crystal  space group  functional  result
GdRu2Si2  I4/mmm  DFT-r2SCAN  average volume per atom 16.7 A^3/atom
trigonal EuMgCdP₂  No. 156  DFT-r2SCAN  average volume per atom 22.7 A^3/atom
triclinic Na₂Ni(CN)₄·3H₂O  No. 2  r2SCAN+rVV10  Ni 3d orbital occupancy per atom 8.6; normalized first moment of the occupied Ni 3d projected density of states about the VBM -1.69 eV; C 2p orbital occupancy per atom 2.5; normalized first moment of the occupied C 2p projected density of states about the VBM -4.00 eV; O 2p orbital occupancy per atom 5.0; normalized first moment of the occupied O 2p projected density of states about the VBM -4.52 eV
Sr2CoTiO6  Fm-3m  r2SCAN+U  mean local plus induced spin moment per Co atom 1 μB